Crystal & Symmetry & Case & Theory & Remark & Result \\
\hline
m-hafnium dioxide & - & N interstitial, net magnetization 1 μB (q = -2), 0 μB (q = -3) & HSE06 + one-dimensional multiphonon theory & one charge is never the lowest (negative U); the same atoms are lower as another defect; the carrier changes its orbital on the way; the host also self-traps holes; from an extrapolated curve; other routes probably dominate; such values missed their lab check badly, and real capture can be far faster & hole trapping cross-section at 300 K, direct multiphonon mechanism, trap charge -3 before capture 2.8e-18 cm²; hole trapping cross-section at 150 K, direct multiphonon mechanism, trap charge -3 before capture 9.7e-19 cm²; hole trapping cross-section at 450 K, direct multiphonon mechanism, trap charge -3 before capture 8.2e-18 cm²; hole capture coefficient Cp at 300 K by direct multiphonon capture, initial charge state -3 1.9e-11 cm³/s; activation energy of the hole capture cross section near 300 K for charge state -3 0.06 eV \\
cuprite dicopper oxide & - & C-for-Cu substitution & DD-RSH-CAM & this charge state isn't settled & nearest-neighbour C–O distance, charge state +2 1.30 Å; off-center displacement of C (charge state +2) 0.80 Å \\
surface-bound MoOI3 on silicon-terminated tetragonal MoSi2(112) & - & - & detailed balance with unit sticking on optB88-vdW//rev-vdW-DF2 & the same calculation in rev-vdW-DF2 missed its lab check on binding energies; some starts fell apart, so it may be short-lived & base-10 logarithm of the desorption rate constant in s⁻¹ at 200 °C -21.8; base-10 logarithm of the desorption rate constant in s⁻¹ at 300 °C -14.7; base-10 logarithm of the desorption rate constant in s⁻¹ at 400 °C -9.7 \\
single P atom adsorbed on clean InP(110) & - & - & rev-vdW-DF2 & not checked against measurements & ΔE_ads from the free atom (negative = exothermic) -2.432 eV \\
AlMe2Cl adsorbed on Si(100)-(2×1), with one NH2 and one H on each dimer, and every NH2 on the same side of the row & - & adsorbed as the whole molecule, 0.85 per square nanometre & r²SCAN+rVV10 & - & surface distortion energy 0.28 eV; deformation energy of the adsorbate 0.39 eV; interaction energy between the distorted adsorbate and distorted surface -2.29 eV; ΔEc,nl on adsorption (nonlocal dispersion term) -0.29 eV \\
[Pt(SO4)(H2O)3] dissolved in water & - & square planar, singlet, ligand bound by 1 sulfuryl O; ligand, in any protonation state: sulfate & B3LYP-D4/C-PCM with 12 explicit outer waters & - & mean bond length from Pt to the ligand's sulfuryl O 2.031 Å; ⟨r(Pt–OH2)⟩ 2.048 Å; number of solute–outer water hydrogen bonds with the solute as donor 5; number of hydrogen bonds accepted from outer-sphere water molecules 6 \\
Rh(100) surface carrying 13.9 adsorbed oxygen atoms per nm², with no termination before adsorption & - & reaction O(g) → O(surface), 1.15 nm² supercell & rev-vdW-DF2//r²SCAN+rVV10 & r2SCAN+rVV10 missed its lab check; a rebuilt layer, which a real surface needn't reach & average ΔE of reaction over the coverage range from zero to the present coverage -4.76 eV \\
splitting of CH3N(CH3)CH2CN(CH2)CH3* into CH3N(CH2)CCH2* and N(CH3)2* on the NiSi2(111) surface with silicon as the outermost layer & - & - & RPBE//rev-vdW-DF2 & - & activation energy (Ea) relative to the adsorbed reactant state 0.52 eV \\
niobium trialuminide (Al3Nb) & I4/mmm & Co-for-Al substitution, Al 4d site, D0_22 structure & RPBE & - & local magnetic moment of the Co defect atom, positive when parallel to the cell's total moment 1.11 μ_B \\
F on O's site in amorphous In-Zn oxide (In:Zn = 2:1) & - & at an O site originally bonded to Zn at 2.07 Å, Zn at 2.10 Å, In at 2.17 Å, In at 2.32 Å & r2SCAN & a learned potential made the glass; not checked against measurements; one site in one model & reaction energy for filling the oxygen vacancy with ½F2 (charge state +2 → +1, Fermi level at the CBM, negative if favorable) -4.05 eV \\
OH-terminated amorphous SiO2 (4.1 OH nm⁻²) & - & reaction OctPO3H2 → C8H18O3P* + H* (by O-H scission, opening one of the surface's Si-O bonds; OctPO3H2 = octylphosphonic acid), surface cell area 2.90 nm² & optB88-vdW//r²SCAN+rVV10 & r2SCAN+rVV10 missed its lab check on barriers; a lower path may exist; one patch of a glass that a learned potential made; the slab has a lower form & activation barrier from the adsorbed state 0.77 eV; ETS relative to the separated reactants -1.26 eV \\
bare (0001)-oriented slab of hexagonal La2O3 & - & N atom (in C6H18HfN3; bonded to 2 C and Hf, and to La of the surface) of the adsorbed product of the step Hf(NMe2)4 → Hf(NMe2)3* + NMe2*, θ = 0.83 nm⁻² & r²SCAN on r²SCAN+rVV10 geometries & the product may have lower forms; a little less sure, as it converged slowly & Bader charge on core-ionised N, counting the hole's positive charge -1.21 e; increase in the adsorbate's Bader electron population with the core hole (an overestimate of the charge transfer) 0.20 \\
silicon carbide (SiC) & P63mc & 4H in Ramsdell notation & PBEsol & - & cell parameter a 3.080 Å; lattice parameter c 10.082 Å \\
β-Si3N4 (0001) facet functionalized with NH2 at 6.0/nm² and NH at 6.0/nm² & - & N atom (in C3H12HfN3; bonded to 2 C and Hf) of the adsorbed product of the step N-Hf(NH2)(NEtMe)2* + NH3 → N-Hf(NH2)2(NEtMe)* + HNEtMe (earlier: Hf(NEtMe)4 binds at N-H and loses NEtMe as HNEtMe, then NH3 replaces the grafted group's NEtMe with NH2, releasing HNEtMe), θ = 0.67 nm⁻² & HSE06 ΔSCF on r²SCAN+rVV10 geometries & its lab check passed, but had no case like this; the product may have lower forms & nitrogen 1s ionisation energy referred to the adsorbate-free surface's vacuum level after calibration against a single measured line 401.44 eV; N 1s CLS relative to the substrate component 1.00 eV \\
ferroelectric Pca2_1 Hf0.5Zr0.5O2(001) film sandwiched between Mo(110) electrodes under short-circuit conditions & - & film thickness 8 cation layers, ordered cations, bcc Mo constrained to the film's in-plane lattice, abrupt junctions, one domain, P vs. cubic fluorite, O inserted at the top interface at 1/6 per cation of the last plane & PBEsol on r²SCAN+rVV10 geometries & not checked against measurements & polarisation-induced change in mean electron barrier Δφn (both interfaces, up state minus down state) 0.09 eV; excess energy of the P↑ state over the P↓ state -0.06 J m⁻² \\
hydroxylated monoclinic ZrO2(-111), with 4.5 bridging OH per nm² & - & reaction [C4H9S]* + MoCl5 → Cl* + [C4H9S]MoCl4 at a full inhibitor layer of butanethiol (bound by BuSH + OH* → C4H9S* + H2O; 3.0 per nm²), 1.33 nm² cell, gas at 10 Pa & transition-state theory on rev-vdW-DF2//r²SCAN+rVV10 & not checked against measurements; in the adsorbed product the ligand only bridges to the surface; with estimated vibrations & Arrhenius-form activation energy for release of the gaseous product from the surface at 400 °C 1.45 eV; base-10 logarithm of the product desorption rate constant in s⁻¹ at 400 °C 8.7 \\